DFT results

- amorphous InZnO_x (In/Zn = 2/1), O atom (bonded to 4 In; 2.76 Å from the defect) (the lower in shift of 2 such) at an O vacancy (charge +2; the missing O was bonded to 4 In; nearest metals In at 2.3 Å, In at 2.4 Å, In at 2.5 Å, In at 2.8 Å and Zn at 3.4 Å): r²SCAN (remark: not checked against measurements; a learned potential made the glass; without the cell's charged background, about 0.2 eV higher per unit of positive charge; with the core hole its sign may differ) initial-state O 1s binding-energy shift (relative to its element's mean in the defect-free film) 0.08 eV, initial-state O 1s binding-energy shift (relative to the same atom without the defect) 0.35 eV